Simulation summary

DD-PBE0 run on intact O₂ molecule in the interstitial space of amorphous In–Ga–Zn oxide (In/Ga/Zn = 3/1/2), at a site beside a void where it rests at charge 0 as a triplet O2 molecule, with O bonded to no metal, and O bonded to no metal (remark: a learned potential made the glass; not checked against measurements, and a related check on crystals missed; one site in one model; includes a lasting rearrangement of the glass) finished: effective correlation energy U = 0.96 eV
HSE06 (relaxed in HSE06) run on peroxide center from intrinsic hole trapping (q = +2) in low-density amorphous InGaZnO₄ at 5.53 g/cc, on atoms within a few Å of an O site at the top of the valence band, originally bonded to Ga at 1.82 Å, Zn at 2.03 Å, In at 2.05 Å (remark: a learned potential made the glass; not checked against measurements, and a related check on crystals missed; one site in one model) finished: effective correlation energy U = -1.67 eV
DFT-r2SCAN run on missing Si atom close to the HfO₂/Si(001) heterointerface, 3.1 Å into the Si from interface 1, the upper (001) face of Si against HfO2, at a site bonded to 4 Si (remark: one site in one model; includes a wider rearrangement of the stack; the carrier is trapped on other atoms nearby; the same calculation in HSE06 missed its lab check) finished: effective correlation energy U (charge 0) = 0.29 eV
DFT-r2SCAN run on missing Si atom close to the SiO₂/Si(110) heterointerface, 4.7 Å into the Si from interface 1, at a site bonded to 4 Si (remark: one site in one model; the same calculation in HSE06 missed its lab check) finished: effective correlation energy U (charge -1) = 0.34 eV, effective correlation energy U (charge -2) = 0.52 eV
HISS run on V_O near the a-HfO₂/a-InGaZnO₄ interface, 0.0 Å into the amorphous HfO2 from interface 1, at a site bonded to 2 Hf + 1 In + 1 Zn (remark: one site in one model; includes a wider rearrangement of the stack; not converged with the cell's size; a lower structure may be missing; the same calculation in HSE06 missed its lab check) finished: effective correlation energy U (charge +1) = -1.59 eV
DFT-HSE06 run on V_C near the interface of SiO₂ on the polar faces of 4H-SiC, 5.8 Å into the 4H-SiC from interface 2, the C face, (000-1), of 4H-SiC against SiO2, at a site bonded to 4 Si (remark: one site in one model; this method missed its lab check) finished: effective correlation energy U (charge +1) = 0.09 eV, effective correlation energy U (charge 0) = 1.05 eV, effective correlation energy U (charge -1) = -0.07 eV
DD-PBE0 run on one N atom replacing one O atom in amorphous In-Zn oxide (In:Zn atomic ratio 1:5), at an O site originally bonded to Zn at 2.00 Å, Zn at 2.11 Å, In at 2.15 Å, In at 2.21 Å (remark: a learned potential made the glass; not checked against measurements, and a related check on crystals missed; a single hole may be bound too weakly; one site in one model) finished: effective correlation energy U = -0.21 eV
DFT-HSE06 run on interstitial oxygen in amorphous indium gallium zinc oxide (In:Ga:Zn = 2:1:1), at a site where it rests at charge 0 as a peroxide ion, with O bonded to In at 2.12 Å, In at 2.22 Å, and O bonded to Zn at 2.01 Å, In at 2.16 Å (remark: a learned potential made the glass; not checked against measurements, and a related check on crystals missed; a single hole may be bound too weakly; one site in one model) finished: effective correlation energy U = -1.19 eV
TASK run on an O vacancy near the interface of SiO2 on the polar faces of GaN, 0.7 Å into the amorphous SiO2 from interface 1, the Ga face, (0001), of GaN against SiO2, at a site bonded to 2 Ga + 1 Si (remark: one site in one model; includes a wider rearrangement of the stack; the same calculation in HSE06 missed its lab check) finished: effective correlation energy U (charge -1) = 0.83 eV
DFT-r2SCAN run on one N atom replacing one O atom in amorphous In-Ga oxide (In:Ga atomic ratio 1:1), at an O site originally bonded to Ga at 1.81 Å, In at 2.05 Å, In at 2.21 Å (remark: a learned potential made the glass; not checked against measurements, and a related check on crystals missed; a single hole may be bound too weakly; one site in one model) finished: effective correlation energy U = 0.01 eV
DFT-HSE06 run on nitrogen-on-oxygen substitutional defect in amorphous indium-gallium-zinc oxide (In:Ga:Zn molar ratio of 1:3:2), at an O site originally bonded to Ga at 1.85 Å, In at 2.06 Å, In at 2.12 Å, Zn at 2.47 Å (remark: a learned potential made the glass; not checked against measurements, and a related check on crystals missed; a single hole may be bound too weakly; one site in one model) finished: effective correlation energy U = 0.71 eV
HISS run on O₂ interstitial in amorphous In-Zn oxide with a cation ratio of In:Zn = 2:1, at a site beside a void where it rests at charge 0 as a triplet O2 molecule, with O bonded to no metal, and O bonded to no metal (remark: a learned potential made the glass; not checked against measurements, and a related check on crystals missed; one site in one model) finished: effective correlation energy U = 0.19 eV
HSE06 (relaxed in HSE06) run on self-trapped hole center in the peroxide configuration (q = +2) in amorphous In-Ga-Zn oxide (4:2:3 cation ratio), on atoms within a few Å of an O site at the top of the valence band, originally bonded to In at 2.10 Å, In at 2.11 Å, In at 2.17 Å, Zn at 2.34 Å (remark: a learned potential made the glass; not checked against measurements, and a related check on crystals missed; one site in one model) finished: effective correlation energy U = -0.45 eV
DFT-HSE06 run on V_O near the a-Al₂O₃/a-In₃GaZn₂O₈ interface, 4.2 Å into the amorphous Al2O3 from interface 2, at a site bonded to 3 Al (remark: one site in one model; not converged with the cell's size; an unsure charge correction; a lower structure may be missing; this method missed its lab check) finished: effective correlation energy U (charge +1) = -1.14 eV
HISS run on N dangling bond (backed by two Si and one Ga) near the interface of Si₃N₄ on the polar faces of Al₀.₂₅Ga₀.₇₅N, 1.1 Å into the amorphous Si3N4 from interface 1, the metal face, (0001), of Al0.25Ga0.75N against Si3N4 (remark: one site in one model; the same calculation in HSE06 missed its lab check) finished: effective correlation energy U (charge 0) = 0.32 eV
DD-PBE0 run on nitrogen-on-oxygen substitutional defect in amorphous indium-gallium-zinc oxide (In:Ga:Zn molar ratio of 1:2:1), at an O site originally bonded to Ga at 1.86 Å, In at 2.06 Å, In at 2.16 Å (remark: a learned potential made the glass; not checked against measurements, and a related check on crystals missed; a single hole may be bound too weakly; one site in one model; may include the glass's own relaxation) finished: effective correlation energy U = 0.43 eV